Calculated properties

At the r²SCAN-D4//ωB97X-D3(BJ) level, Mo(CO)(NH3)(g) dissociating to Mo(CO)(g) and NH3(g) (remark: not checked against measurements) shows a bond dissociation energy at 0 K of 1.14 eV.